perovskite-type CaTiO3 in which sodium replaces 4 of the calcium atoms and tantalum replaces 4 of the titanium atoms in 8 formula units, one quasi-random cell, stress-free | r²SCAN+rVV10 (remark: not checked against measurements; the perovskite cell's tilts and polarity may come from its cation order) | energy relative to 0.5 perovskite CaTiO3 + 0.5 perovskite NaTaO3 59.5 meV per formula unit